First-principles data

Within PBEsol, the (100) surface of YRh2GaSi [P4/nmm] (4.1 Å film) is found to have a density of states within about 0.2 eV of the Fermi energy of 0.455 states/eV per atom.
a BaGe2NiRu(100) slab [#119] (film 6.1 angstroms in thickness) was studied in HSE06, where its density of states within about 0.2 eV of the Fermi energy equals 0.271 states/eV per atom.
a CSiTi3(001) slab [#62] (film 5.9 angstroms in thickness) was studied in HSE06, where its density of states within about 0.2 eV of the Fermi energy equals 0.629 states/eV per atom.
Al2Ni2Se5 [#164] was studied in LDA (remark: not the ground state; doubtful), where its density of states within about 0.2 eV of the Fermi energy equals 0.396 states/eV per atom.
MoReS3Se [#8] was studied in rVV10, where its density of states within about 0.2 eV of the Fermi energy equals 0.507 states/eV per atom.
The (100) surface of Ca3Ag2 [P4/mbm] (12.0 Å film) was studied in vdW-DF-cx, where its density of states within about 0.2 eV of the Fermi energy equals 0.670 states/eV per atom.
The (100) surface of Sc2Ru3Al [Cmmm] (8.7 Å film) was studied in PBEsol (remark: doubtful), where its density of states within about 0.2 eV of the Fermi energy equals 1.002 states/eV per atom.
an AlNi2Ta(110) slab [#225] (film 8.4 angstroms in thickness) was studied in HSEsol+SOC, where its density of states within about 0.2 eV of the Fermi energy equals 0.404 states/eV per atom.
C3HfMoTa2 [#160] was studied in HSE06, where its density of states within about 0.2 eV of the Fermi energy equals 0.116 states/eV per atom.
Within r²SCAN, an Al2Sc3Zn(110) slab [#123] (film 9.3 angstroms in thickness) is found to have a density of states within about 0.2 eV of the Fermi energy of 0.622 states/eV per atom.
Within HSE06, CoFeNiPt [#160] is found to have a density of states within about 0.2 eV of the Fermi energy of 0.293 states/eV per atom, a spin polarisation near the Fermi level of -16.58 % and a maximum site-projected spin moment of 3.316 μ_B.
Within r²SCAN, a BaGeIr(100) slab [#129] (film 4.2 angstroms in thickness) (remark: doubtful) is found to have a density of states within about 0.2 eV of the Fermi energy of 0.875 states/eV per atom.
BBrCl4Sc4 [#12] was studied in r²SCAN+SOC, where its density of states within about 0.2 eV of the Fermi energy equals 0.420 states/eV per atom.
Within WC, a HgPd(001) slab [#198] (film 7.8 angstroms in thickness) is found to have a density of states within about 0.2 eV of the Fermi energy of 0.350 states/eV per atom.
A film with its surfaces parallel to the (10-11) planes of As2LaMg2 (thickness t ≈ 10 Å (ordered-cell indices)) was studied in WC, where its density of states within about 0.2 eV of the Fermi energy equals 0.461 states/eV per atom.
a La6PtSe5(010) slab [#12] (film 19.1 angstroms in thickness) was studied in vdW-DF3-opt1, where its density of states within about 0.2 eV of the Fermi energy equals 0.701 states/eV per atom.